Computed values

According to GGA-PBEsol, Sr₄ZrPb₃O₁₂ (P-1) (+1.6% equibiaxial strain in (010)) has a static ε_r of 32.2.